Task: estimate the PET-MAD-S 1.6 (machine-learned potential) result for tantalum(IV) selenide in P63/mmc (remark: doubtful: it includes the strain energy of another functional's geometry).
Answer: enthalpy of formation -0.91 eV atom⁻¹

Q: What does GGA-PBE give for TaSiC2 in P63mc?
A: The enthalpy of formation is 0.07 eV atom⁻¹.